Simulation summary

rhombohedral BiFeO3, Li_Fe, 1 in 8 by PBEsol -> energy of substitution -0.93 eV
hexagonal GeSb4Te7, Pd_Ge, 1 in 4 by HSE06 (remark: doubtful: it includes the strain energy of another functional's geometry) -> energy of substitution -0.10 eV
MoCoGa (space group F-43m), Ni_Co, 1 in 8 by HSE06 (remark: doubtful: it includes the strain energy of another functional's geometry) -> energy of substitution 0.26 eV
Hf2Ge (space group I4/mcm), Nb substituting for Hf, 1 in 16 by SOGGA (remark: doubtful: it includes the strain energy of another functional's geometry) -> energy of substitution 0.32 eV
GeSi5C5Sn (space group Pm), P_Sn, 1 in 4 by SG4 (remark: doubtful: it includes the strain energy of another functional's geometry) -> energy of substitution -0.97 eV
Ca2IrCuN (space group P4/mmm), Sn_Ir, 1 in 6 by PBEsol -> energy of substitution 1.80 eV
WSi4C5 (space group R3m), vanadium substituting for tungsten, 1 in 4 by PBEsol -> energy of substitution -0.87 eV
Cd6S5Se (space group P-4m2), Hg_Cd (site 1 of 3), 1 in 12 by PBEsol -> energy of substitution 0.90 eV
Sc3In3Ga2N8 (space group P2/m), Si_Ga (site 2 of 2), 1 in 4 by LDA (remark: doubtful: it includes the strain energy of another functional's geometry) -> energy of substitution -0.12 eV
CoSn2 (space group I4/mcm), Ti_Co, 1 in 8 by r2SCAN -> energy of substitution -0.60 eV
Na2AgP (space group Cmcm), Hg_Na, 1 in 16 by PBEsol -> energy of substitution 1.21 eV
La2BiO2 (space group I4/mmm), Li_Bi, 1 in 5 by PBEsol -> energy of substitution 1.28 eV